Formula, Symmetry, Case, Theory, Remark, Result
Os3Ge, #221, -, r²SCAN, -, average DOS within approximately ±0.2 eV of the Fermi level 1.011 states/eV per atom; mean Fermi velocity ⟨v_F⟩ 3.691 10⁵ m/s; spin polarisation near the Fermi level -4.33 %; highest spin magnetic moment among all atomic sites 0.671 μ_B
In3B2As4Sb, #8, -, PET-MAD-S 1.6 (machine-learned potential), -, "Hill-averaged shear modulus G_H 39.91 GPa; Hill Young's modulus E_H 99.95 GPa; Poisson's ratio from the Hill-averaged bulk and shear moduli 0.252; empirical-model Hv 6.027 GPa; speed of sound (longitudinal, polycrystalline) 4.567 km/s; transverse sound velocity v_t of the polycrystalline aggregate 2.629 km/s"
BeCu2GeS4, #39, -, B3PW91, -, computed band gap 2.29 eV
stannite Cu2HgGeS4, -, "+2% strain along [100], no Poisson relaxation", r²SCAN, -, "energy relative to the unstrained structure 2.498 meV per atom; uniaxial stress (+ tensile, − compressive) 1.988 GPa"
LuFeNO, #123, ↑↑↓↓ spin order, rev-vdW-DF2, -, computed band gap 0.00 eV
CSe2, P42/mnm, at 2 GPa, rev-vdW-DF2, -, computed band gap 1.47 eV
Sn4CSi3, #38, (001)-plane biaxial strain: -0.5%, GGA-PBEsol, -, average DOS within approximately ±0.2 eV of the Fermi level 0.108 states/eV per atom; energy relative to the unstrained structure 0.405 meV per atom; ⟨σ_∥⟩ (tension positive) -0.523 GPa
NbRuCoPt, #47, (001)-plane biaxial strain: -1.5%, SCAN, -, computed band gap 0.00 eV
ErNiO2, #166, -, PBEsol+DMFT, not the ground state, largest lasting magnetic moment of any d shell in the paramagnetic regime 1.023 μ_B; maximum short-time (τ = 0) d-shell moment 1.157 μ_B
Mn2P (dimanganese phosphide), #140, -, LDA, -, average DOS within approximately ±0.2 eV of the Fermi level 1.185 states/eV per atom
HfZr2Pd4As4, #6, uniaxial [001] strain of +0.75%, HSE, -, computed band gap 0.00 eV
Zr2RuGe2, #127, -, PET-OMat-S (machine-learned potential), -, lowest q = 0 optical phonon frequency ν_opt (minus sign if imaginary) 86.49 cm^-1